Q: What does LAK on r2SCAN geometries give for an O atom (bonded to 1 In and 2 Ga at 1.82 to 2.23 Å) in a-InGaZnO4 (defect-free quenched configuration #7) (remark: such values missed their lab check; a learned potential made the glass)?
A: The quadrupole coupling C_Q of ¹⁷O is -2.86 MHz.